First-principles data

Formula & Space group & System & Functional & Result \\
\hline
Co$_4$PtNi & Pmm2 & V$_\text{Pt}^{0}$ defect, 36-atom cell & BEEF-vdW & electronic DOS in a window of about ±0.4 eV centered on the Fermi energy 1.116 states/eV per atom; near-E$_F$ spin polarization -66.96 %; net magnetic moment of the simulation cell (spin only) 46.32 μ_B; maximum local spin moment 1.772 μ_B \\
LaCrSe3 & Pnma & - & PET-OMat-S (machine-learned potential) & mean atomic volume 22.8 Å^3/atom \\
Hf$_2$PtAu & - & (001) surface slab, about 13 Å thick (on the ordered crystal's own axes), with Zr for the outermost Hf & GGA-PBEsol & nearest-neighbor distance averaged over all atoms 2.717 angstrom; geometric thickness (center to center of the outermost atoms) 11.33 angstrom; minimum distance d$_{min}$ from a substitution site to any atom in the rest of the slab 2.651 angstrom \\
Zr$_2$ZnPd$_8$Ag & I4mm & middle pair & r²SCAN & cell parameter a 5.714 angstrom; c-axis length 23.20 angstrom; minimum Zn–Zn separation 3.897 angstrom \\